Compound, System, Method, Remark, ΔH_diss(298 K) of the bond [kJ mol⁻¹]
gas-phase reaction Fe(Me-amd)2 → Fe(Me-amd) + Me-amd, "Me-amd: N,N'-dimethylacetamidinato", r2SCAN-D4//PBE0-D3(BJ), not checked against measurements; a ground state's spin is unsure, 378.2
gas-phase reaction Rh(CO)3 → Rh(CO)2 + CO, -, CCSD(T)//PBE0-D3(BJ), not checked against measurements, 131.2